At the HSE06 + SOC level, p-type conduction in monoclinic Sn4TeSe2S [P2/m, no. 10] shows a maximum PF/τ at 600 K with a Seebeck coefficient of at least 100 μV/K in magnitude of 64 ×10¹⁰ W/(m K² s).
According to r2SCAN + SOC, p-type conduction in orthorhombic C4H14F5N2Sc [Ibam, no. 72] (remark: The holes are so heavy that they may hop rather than move in bands, which the calculation assumes) has a peak τ-scaled power factor σS²/τ at 300 K of 12 ×10¹⁰ W/(m K² s), a peak τ-scaled power factor σS²/τ at 600 K of 13 ×10¹⁰ W/(m K² s) and a peak τ-scaled power factor σS²/τ at 900 K of 13 ×10¹⁰ W/(m K² s).
At the r2SCAN + SOC level, p-type conduction in shortite Na2Ca2C3O9 shows a peak τ-scaled power factor σS²/τ at 300 K of 8.4 ×10¹⁰ W/(m K² s), a peak τ-scaled power factor σS²/τ at 600 K of 16 ×10¹⁰ W/(m K² s) and a peak τ-scaled power factor σS²/τ at 900 K of 20 ×10¹⁰ W/(m K² s).
According to r2SCAN + SOC, electrons in the conduction band of orthorhombic TaAgK2S4 [Fddd, no. 70] has a peak τ-scaled power factor σS²/τ at 300 K of 8.8 ×10¹⁰ W/(m K² s), a peak τ-scaled power factor σS²/τ at 600 K of 11 ×10¹⁰ W/(m K² s) and a peak τ-scaled power factor σS²/τ at 900 K of 12 ×10¹⁰ W/(m K² s).